Computed values

As measured, unstrained ZnS (8H, P63mc) has a = 3.82, c = 24.96 Å. As measured, unstrained ZnS (wurtzite 2H, P63mc) has a density of 4.09 g/cm³ (X-ray density). Within GGA-PBE, 8H-ZnS (space group P63mc) (-0.75% uniaxial strain along [0001]) is found to have a lattice constant a of 3.853 Å, a lattice constant c of 24.96 Å, a density of 4.035 g/cm³, a mean distance to the nearest neighbour of 2.349 Å, a shortest distance from S to its first shell of neighbours of 2.348 Å and a longest distance from S to its first shell of neighbours of 2.355 Å.